Calculated properties

InGaZnO₄ (P2/m, No. 10), iridium dopant on a gallium site (Ir(Ga)), Ga and Zn arranged in rows, +3 charge state, total spin 1/2, symmetry close to Cs by r²SCAN on HSE06 geometries -> sum of Ga atomic spin populations 0.00 electrons, sum of In atomic spin populations 0.00 electrons, sum of Ir atomic spin populations 0.45 electrons, sum of O atomic spin populations 0.53 electrons, sum of Zn atomic spin populations 0.02 electrons